DFT results

| Crystal | Symmetry | Theory | Result |
|---|---|---|---|
| GaV2Te4 | C2/m | r2SCAN+rVV10 | first-neighbor distance r(V–Te) 2.69 Å; first-neighbor distance r(Ga–Te) 2.96 Å |
| Li2AuAs | Cmcm | DFT (r2SCAN) | first-neighbor distance r(Au–As) 2.51 Å; first-neighbor distance r(Li–As) 2.65 Å |
| KAgPaTe3 | Cmcm | r2SCAN+rVV10 | first-neighbor distance r(Ag–Te) 2.78 Å; first-neighbor distance r(Pa–Te) 3.11 Å; first-neighbor distance r(K–Te) 3.52 Å |
| C9H11Cl3N6Pt | P2_1/m | r2SCAN+rVV10 | first-neighbor distance r(N–H) 1.04 Å; first-neighbor distance r(C–H) 1.08 Å; first-neighbor distance r(C–N) 1.34 Å; first-neighbor distance r(Pt–N) 2.02 Å; first-neighbor distance r(Pt–Cl) 2.31 Å |
| Ba3Am2O7 | I4/mmm | DFT (r2SCAN) | first-neighbor distance r(Am–O) 2.19 Å; first-neighbor distance r(Ba–O) 2.54 Å |
| K2CrCl4 (potassium tetrachlorochromate(II)) | I4/mmm | r2SCAN+U+rVV10 | first-neighbor distance r(Cr–Cl) 2.43 Å; first-neighbor distance r(K–Cl) 3.06 Å |
| Eu5Pt4 | Pnma | DFT (r2SCAN) | smallest platinum–platinum separation d_min 2.74 Å; first-neighbor distance r(Eu–Pt) 2.92 Å |
| β-sodium trioxovanadate(V) | - | DFT (r2SCAN) | first-neighbor distance r(V–O) 1.63 Å; first-neighbor distance r(Na–O) 2.32 Å |
| CsK2PdF6 | P2_1/c | DFT (r2SCAN) | first-neighbor distance r(Pd–F) 1.95 Å; first-neighbor distance r(K–F) 2.55 Å; first-neighbor distance r(Cs–F) 2.81 Å |
| La4Pt2I3 | P-3m1 | r2SCAN+rVV10 | first-neighbor distance r(La–Pt) 2.90 Å; first-neighbor distance r(La–I) 3.32 Å |
| Na2H2S | I4/mmm | DFT (r2SCAN) | smallest hydrogen–hydrogen separation d_min 0.75 Å; first-neighbor distance r(Na–H) 2.68 Å; first-neighbor distance r(H–S) 2.84 Å |
| Pd6SnTe2 | I4mm | DFT (r2SCAN) | first-neighbor distance r(Pd–Te) 2.61 Å; first-neighbor distance r(Pd–Sn) 2.80 Å; smallest palladium–palladium separation d_min 2.82 Å |